Calculated properties

## electron-attachment-induced cleavage of vapor-phase PtOF₂ into neutral PtF₂ and the atomic oxygen anion
B2GP-PLYP-D3(BJ)//ωB97X-D3(BJ) results
remark: not checked against measurements
thermochemical threshold at 0 K: 1.08 eV

## a-HfO₂ slab with 6.7 surface OH per nm², reaction O-H* + MoF6 → O-MoF5* + HF (with that O pulled off the surface), in-plane cell area 1.19 nm², pressure of the gas 10 Pa
transition-state theory on HSE06-D3(BJ)//r2SCAN+rVV10 results
remark: not checked against measurements; one patch of a glass that a learned potential made; other bonds change too; with estimated vibrations
Arrhenius activation energy of the gaseous product's desorption step, 250 °C: 0.65 eV
lg(k_des/s⁻¹) for gaseous product desorption, T = 250 °C: 10.8

## reaction TaF₃(OH)(g) + e⁻ → TaF₃(g) + OH⁻(g)
CCSD(T)//ωB97X-D3(BJ) results
remark: not checked against measurements
thermochemical threshold at 0 K: 2.86 eV

## aqueous half-reaction [VOCl(OH)(H2O)2] + H2O + H⁺ + e⁻ ⇌ [VCl(OH)2(H2O)3]
LC-ωPBE-D3(BJ)/SMD//B3LYP-D4 with no outer waters results
remark: the same calculation in ωB97M-V/SMD missed its lab check; the method's mean absolute error on like measurements is 0.44 V
standard reduction potential E° versus the standard hydrogen electrode: 0.44 V

## bare Si(100), with buckled dimers (p(2×2)), band of the skeletal bend at N bonded to two C, Hf and Si (mixed with the skeletal bend at Si bonded to N and three Si; Hf-N stretch of N bonded to two C, Hf and Si; one mode per cell) at the reacting site after the step Hf(NEtMe)4 → Hf(NEtMe)3* + NEtMe*, 1.2 nm² cell
r2SCAN+rVV10 results
remark: the product may have lower forms
harmonic wavenumber: 502 cm⁻¹
harmonic wavenumber ν̃ of the deuterated analogue (D instead of H): 457 cm⁻¹

## rutile tin dioxide (P4₂/mnm), Hf-on-Sn substitution (HfSn), charge 0, atom: O with 2 Sn at 2.05 to 2.07 Å and 1 Hf at 2.08 Å, 2.1 Å from the defect
r2SCAN ΔSCF results
remark: such values missed their lab check
O 1s binding energy shift with respect to the pristine bulk: -0.14 eV
O 1s initial-state CLS vs. defect-free bulk: -0.20 eV
final-state term of the O 1s CLS (referenced to the defect-free bulk): 0.06 eV

## the gas-phase reaction Ru2F10 → 2 RuF5
r2SCAN-D4//PBE0-D3(BJ) results
remark: not checked against measurements; a ground state's spin is unsure
ΔH_298 of dissociation: 196.0 kJ/mol

## (0001) surface of β-Si₃N₄ bearing 6.0 NH₂ and 6.0 NH per square nanometer, band of the antisymmetric N-H stretch of weakly hydrogen-bonded NH2 bonded to Si (4 modes per cell) at the reacting site before the step N-MoF5* + N2H4 → N-MoF4(NHNH2)* + HF (earlier: MoF6 binds at N-H and loses F as HF; one surface proton had also moved), cell area 1.5 nm²
r2SCAN+rVV10 results
⟨d⟩ of the stretching bonds: 1.010 Å
longitudinal Cartesian force constant between the bonded atoms: 42.4 eV/Å²
hydrogen-bond length from H to F or N: 2.34 Å

## pair of neutral O and K atoms in vacuum, sign convention: + for a positive K end, state: lowest found
scalar-relativistic r2SCAN results
dipole moment at a separation of 1.4 Å: 3.18 D
dipole moment at a separation of 1.5 Å: 4.06 D
dipole moment at a separation of 1.6 Å: 4.81 D
dipole moment at a separation of 1.8 Å: 6.09 D

## bare wurtzite ZnO(10-10), ordered monolayer of the thiol C12H26S (R-SH → RS* + H*, R = dodecyl, H* on a surface anion)
rev-vdW-DF2 results
remark: this kind of calculation missed its lab check
grafting density giving the lowest per-molecule energy (of 2.98, 3.98 and 4.47): 2.98 molecules/nm²

## one Ni atom on freestanding single-layer h-BN with an isolated N monovacancy
r2SCAN+rVV10 results
remark: this method missed its lab check
adsorption energy at the most stable site, relative to the isolated atom (positive = bound): 4.91 eV
energy at the penetration transition state, referenced to the free atom: -2.25 eV
energy relative to bulk Ni at its deepest site: -0.06 eV
relative energy of the pass-through transition state (zero: Ni atom in its bulk): 2.60 eV
most favorable site energy, adatom on the perfect sheet as reference: -4.25 eV
transition-state energy of through-layer migration, adatom on the pristine layer as reference: -1.59 eV

## gas-phase ligand exchange via proton transfer MoF₆ + (CH₃)₂NNH₂ → Mo(CH₃N(CH₃)NH)F₅ + HF
transition-state theory with Eckart tunneling on ωB97M-V//ωB97X-D3(BJ) results
remark: this method missed its lab check on rates
log10 of the per-collision reaction probability at 100 °C in the high-pressure limit: -10.5
log10 of the per-collision reaction probability at 200 °C in the high-pressure limit: -9.6
log10 of the per-collision reaction probability at 300 °C in the high-pressure limit: -9.0
log10 of the per-collision reaction probability at 400 °C in the high-pressure limit: -8.6

## a-SiC:H with 42 at.% H (modeled as Si₄₀C₄₄H₆₀), reaction Si-CH3 + NH3 → Si-NH2 + CH4 of one molecule with one Si-CH3 bond, at one 1.86 Å bond picked for a low product, with the attacked Si bonded to 4 C, and the leaving C to 3 H and 1 Si at angles of 107°, 113° and 114° to the bond
PBE0-D3(BJ) on r2SCAN+rVV10 geometries results
remark: the same calculation in r2SCAN+rVV10 missed its lab check on reaction energies; the glass is a bond-switching model
final-state energy relative to the free reactant molecule and pristine glass (by-product in the gas phase, negative if exoergic): -0.75 eV

## polar orthorhombic (Pca21) Hf₀.₅Zr₀.₅O₂ with Sc on 12.5% of the cation sites and compensating vacancies on 3.12% of the O sites, (001) film, -2% biaxial strain, Hf₁₄Zr₁₄Sc₄O₆₂ SQS cell, single domain, axis 1 = long axis, axis 3 ∥ P (fluorite reference)
r2SCAN+rVV10 results
remark: not checked against measurements; the polar phase is strongly distorted
elastic tensor component C11: 388 GPa
elastic tensor component C22: 433 GPa
elastic tensor component C33: 444 GPa
elastic tensor component C23: 162 GPa
elastic tensor component C13: 117 GPa
elastic tensor component C12: 194 GPa

## Hhfac adsorbed on Ru(0001), Hhfac: hexafluoroacetylacetone (enol)
rev-vdW-DF2 results
remark: this method missed its lab check
adsorption energy E_ads (negative = bound): -2.27 eV
formation energy with H₂O(g), CH₄(g), HF(g) and H₂(g) as reference species: 7.48 eV

## gas-phase dissociative electron attachment e⁻ + PMe2Ph → PMePh + CH3⁻
B2GP-PLYP-D3(BJ)//ωB97X-D3(BJ) results
remark: not checked against measurements
thermochemical threshold at 0 K: 2.99 eV

## gas-phase reaction HF + Si(NH2)(OSiH3)3 → NH3 + SiF(OSiH3)3, second reactant: a molecular model of an amino group on oxide; surface modeled: silicon oxynitride
transition-state theory with Eckart tunneling on ωB97M-V//ωB97X-D3(BJ) results
remark: not checked against measurements; overstated, as the saddle lies below the reactants
log10 of the per-collision reaction probability at 100 °C in the high-pressure limit: -7.0
log10 of the per-collision reaction probability at 200 °C in the high-pressure limit: -6.7
log10 of the per-collision reaction probability at 300 °C in the high-pressure limit: -6.5
log10 of the per-collision reaction probability at 400 °C in the high-pressure limit: -6.3

## hydroxylated m-ZrO₂(-111) with 4.5 × 10¹⁴ bridging OH/cm², reaction O-H* + Ru(tmm)(CO)3 → O-Ru(CO)3(tmm·H)* (Ru(tmm)(CO)3 = tricarbonyl(trimethylenemethane)ruthenium) at a full inhibitor layer of aniline (bound by aniline + OH* → C6H6N* + H2O; 2.3 per nm²), in-plane cell area 1.33 nm², pressure of the gas 10 Pa
transition-state theory on rev-vdW-DF2//r2SCAN+rVV10 results
remark: not checked against measurements; from a constrained structure, not a true saddle; the product can fall back, so it assumes a further step that takes 1 s; the true top may be higher; with estimated vibrations
lg(r_net / s⁻¹) per site, competing pathways excluded, T = 150 °C: -17.9
lg(r_net / s⁻¹) per site, competing pathways excluded, T = 250 °C: -17.1
lg(r_net / s⁻¹) per site, competing pathways excluded, T = 350 °C: -16.5

## gas-phase reaction GaMe2(SiMe3) → GaMe2 + SiMe3
ωB97M(2)//PBE0-D3(BJ) results
remark: not checked against measurements
reaction enthalpy for bond cleavage at 298 K: 288.0 kJ/mol

## clean Si0.75Ge0.25(001)-2×1, band of the antisymmetric Si-Cl stretch of Cl bonded to Si (one mode per cell) at the reacting site after the step SiH2Cl2(g) → SiHCl2* + H* (at the two atoms of one dimer (bare Si and bare Si)), 2.4 nm² cell
DFT-PBEsol results
remark: the product may have lower forms
harmonic wavenumber: 554 cm⁻¹

## Hf-Pt-Al compound HfPtAl (P-62c), r2SCAN-optimized geometry
r2SCAN + Boltzmann transport with a constant mean free path results
remark: this method missed its lab check; so anisotropic that a polycrystal's value can lie far from the mean
ordinary RH at 295 K (H ∥ a, low-field limit, negative if electron-like): 3.36 ×10⁻¹⁰ m³/C
ordinary Hall resistivity per unit field ρH/B at 295 K for weak B along c (negative for electron-like conduction): 21.9 ×10⁻¹⁰ m³/C
directionally averaged low-field Hall coefficient R0 at T = 295 K: 9.54 ×10⁻¹⁰ m³/C

## bare Mo(110) versus methylated amorphous SiO2 (a model of SiOCH), with 2.8 Si-CH3 and 1.4 OH per nm², initial uptake of bis(ethylcyclopentadienyl)ruthenium after the inhibitor aniline (100 Pa; a layer with a one-molecule gap in each cell wherever it stays), precursor at 10 Pa
transition-state theory on optB88-vdW//r2SCAN+rVV10 (no better than guessing on published processes) results
remark: r2SCAN+rVV10 missed its lab check on sticking probabilities; first steps on ideal surfaces, not a film's selectivity; one patch of a glass that a learned potential made; the limits are for a further step that takes 1 s or no time; the slab may have a lower form; this approach missed its lab check on selectivity; uptake on SiOCH is rough
lower estimate of log10 of the relative uptake rate, Mo(110) vs. SiOCH, at T = 150 °C: 14.4
upper estimate of log10 of the uptake rate on Mo(110) relative to SiOCH at 150 °C: 18.1

## AlF₂I(ads) → AlF₂(ads) + I(ads) on Al-terminated Al₃Ti(110)
r2SCAN+rVV10//rev-vdW-DF2 results
remark: this method puts whole depositions too far uphill
ΔE_rxn (species adsorbed separately): 0.29 eV

## (001) slab in vacuum with 4 cation layers cleaved from bulk α-PbO₂-type TiO₂ (space group Pbcn), 4.5 x 5.5 x 4.9 Å reference cell for hkl, uncovered surfaces
HSE06 on r2SCAN+rVV10 geometries results
remark: not checked against measurements; the k-mesh can miss a band edge
ionization energy averaged over both surfaces: 8.03 eV
electron affinity referenced to the mean vacuum level of the two surfaces: 3.89 eV
theoretical band gap (counting any surface states): 4.1 eV